ZnInGaO4 (IGZO) (#160), Gd_In, ordered structure, neutral defects, concentration 1 × 10²⁰ cm⁻³, directionally averaged by PBEsol (partly with r2SCAN force constants) + T-matrix and Boltzmann transport (remark: the same calculation in r2SCAN missed its lab check; the real, disordered material conducts heat much less well) → lattice thermal conductivity at 300 K (free paths limited by boundaries to 20 nm) 5.10 W/(m K), lattice thermal conductivity at 300 K (free paths limited by boundaries to 100 nm) 8.83 W/(m K), lattice thermal conductivity at 300 K (free paths limited by boundaries to 1000 nm) 14.7 W/(m K)
4H-carborundum (#186), K_C, 4H polytype, hexagonal carbon site, q = +1, 2 unpaired spins, without phonon-carrier scattering, defect density 1e20 cm⁻³, orientation-averaged by PBEsol (partly with r2SCAN force constants) + T-matrix and Boltzmann transport (remark: the same calculation in r2SCAN missed its lab check on dopants that give free carriers; the defect's scattering is probably a little low; leaves out scattering by the defect's spin or reorientation; from a small supercell, whose images affect the defect strongly; sensitive to a small gap between the defect's levels) → lattice thermal conductivity at 300 K (with only the defect's force-constant change) 148 W/(m K)